compound & space group & functional & elastic constant C44 [GPa] & Poisson's ratio (Hill average) & longitudinal speed of sound in a polycrystal [km/s] & transverse speed of sound in a polycrystal [km/s] & elastic Debye temperature [K] \\
\hline
SrMgNiGa & R3m & MACE-MPA-0 (machine-learned potential) & 19.13 & 0.286 & 3.873 & 2.119 & 243.7 \\
ScGaAlN3 & I4mm & PET-OMAD-S (machine-learned potential) & 185.3 & 0.216 & 8.892 & 5.352 & 824.9 \\
ScTiNi2 & P4/mmm & PET-OMat-S (machine-learned potential) & 41.35 & 0.346 & 5.501 & 2.671 & 363.9 \\
ZrAu2Ga & I4/mmm & PET-OMAD-S (machine-learned potential) & 36.10 & 0.432 & 3.473 & 1.198 & 155.6 \\